At the DFT-PBEsol level, ZnCdSe2 in R3m, #160 shows a volume of 25 Å^3/atom. At the DFT-PBEsol level, Ag3Ca3SbPAs in P-6, #174 ((0001)-plane biaxial strain: +1%) shows a volume of 21 Å^3/atom.